According to rVV10, FeCo₃S₄ (I4̄2m, tetragonal) (remark: doubtful: the cell and its end members may not have kept one structure) has a mixing energy relative to FeS and CoS in the P4/nmm structure of -20.29 meV/atom.